Computed values

PET-OMAD-S (machine-learned potential) predicts that Ga4AsPSb2 (I-4) (+1.5% uniaxial strain along [100]) (remark: without LO-TO splitting) has a top zone-centre optical mode of 334 cm^-1.
PBEsol predicts that As2LuO8Sc (I-4m2, #119) ([001], [100] shear strain component = +4.5%) (remark: without LO-TO splitting) has a top zone-centre optical mode of 892 cm^-1.
MACE-MPA-0 (machine-learned potential) predicts that CuGaPdZn (F-43m, #216) (remark: without LO-TO splitting) has a top zone-centre optical mode of 162 cm^-1.
r²SCAN gives Cu3Au-type Pt3Zr (+0.75% biaxial strain parallel to (001)) (remark: without LO-TO splitting) a top zone-centre optical mode of 169 cm^-1.
MACE-MPA-0 (machine-learned potential) gives ScCdNi4 (F-43m) (+2% uniaxial strain along [001]) (remark: without LO-TO splitting) a top zone-centre optical mode of 274 cm^-1.
vdW-DF-cx gives TaMn2 (I4/mmm) (remark: without LO-TO splitting) a top zone-centre optical mode of 296 cm^-1.
PET-OMAD-S (machine-learned potential) predicts that O4WY (Cmmm, #65) (remark: without LO-TO splitting) has a top zone-centre optical mode of 772 cm^-1.
r²SCAN gives Al8PAs6Sb (R3m) (remark: without LO-TO splitting) a top zone-centre optical mode of 444 cm^-1.
HSE06 gives InNbZr (I4mm, #107) (remark: without LO-TO splitting) a top zone-centre optical mode of 190 cm^-1.
PET-OMat-S (machine-learned potential) predicts that Ga2SSe2 (Imm2, #44) (remark: without LO-TO splitting) has a top zone-centre optical mode of 366 cm^-1.
PET-OMat-S (machine-learned potential) predicts that Al2GaP2Sb (I-4m2, #119) (remark: without LO-TO splitting) has a top zone-centre optical mode of 393 cm^-1.
optB88-vdW gives CoFeNbSi (F-43m, #216) (remark: without LO-TO splitting) a top zone-centre optical mode of 276 cm^-1.